Computed values

According to DFT-PBEsol, monoclinic NiRh2Te4 (space group Cm) has a calculated bandgap of 0.00 eV.

According to DFT-PBEsol, the (010) orthorhombic hafnium oxide surface (space group P2_12_12) (5.1 Å film) (remark: doubtful) has a calculated bandgap of 2.99 eV. As measured, HfO2 (phase not stated) has a band gap of 5.6 eV (approximate, gate dielectric).

According to DFT-HSE06, rhombohedral chromium(III) fluoride (space group R-3c) has a calculated bandgap of 4.61 eV.

At the PBE+D4 level, tetragonal BaCa2NBi (space group P4/mmm) shows a calculated bandgap of 0.00 eV.